DFT results

r2SCAN, for the best-conducting or the mean polarisation predicts that Ga5MgO8 (P4_332) has a lowest plasmon excitation energy (polarization-averaged or polarized along the best-conducting direction) of 1.69 eV.